First-principles data

- rhombohedral As3 Sc1 Te6 (space group R3m): PET-OMAD-S+D3(BJ) (machine-learned potential) incompressibility 51 GPa
- BaTiAs2O8 (space group C2/m): SevenNet-0 (machine-learned potential) mean atomic volume 15.6 Å^3/atom
- orthorhombic Ge1 Sn1 (space group Imm2): optB88-vdW calculated band gap 0.00 eV
- hexagonal Al3 Rh1 Sn2 Ti3 (space group P-62m): r2SCAN meta-GGA electronic DOS in a window of about ±0.2 eV centered on the Fermi energy 1.003 states/eV per atom
- hexagonal C1 Hf2 Mg1 (space group P63/mmc), constrained to the MgTi2C lattice: sX-LDA calculated band gap 0.00 eV
- tetragonal discandium carbide (space group I41/amd), constrained to the Sc2O lattice: r2SCAN meta-GGA (remark: doubtful) 300 K lattice-scattering resistivity in the basal plane 70.98 uOhm cm, phonon-induced electrical resistivity in the c direction at 300 K 68.81 uOhm cm, EPC constant λ 0.213, average distance an electron travels between collisions at 300 K 4.533 nm
- orthorhombic Al2 Ga1 N3 (space group Imm2): GGA-PBEsol mean atomic volume 10.8 Å^3/atom
- hexagonal C1 Ge1 Hf1 Zr1 (space group P-6m2): HSE06 hybrid DFT heat of formation -0.93 eV atom⁻¹